## Ca2Pt7ZnP3 (space group I-4m2)
DFT (r2SCAN) results
reflectance (450 nm): 51 %
reflectance (550 nm): 56 %
reflectance (633 nm): 59 %
reflectance (650 nm): 61 %

## Ca2Ni3AlP4 (space group P-4m2)
DFT (r2SCAN) results
reflectance (450 nm): 41 %
reflectance (550 nm): 36 %
reflectance (633 nm): 36 %
reflectance (650 nm): 36 %

## ordered TiFeRhIn0.5Al0.5 (space group P-4m2)
DFT (r2SCAN) results
reflectance (450 nm): 53 %
reflectance (550 nm): 49 %
reflectance (633 nm): 49 %
reflectance (650 nm): 51 %

## FeB2 (space group Pmmn)
DFT (r2SCAN) results
reflectance (450 nm): 44 %
reflectance (550 nm): 40 %
reflectance (633 nm): 43 %
reflectance (650 nm): 43 %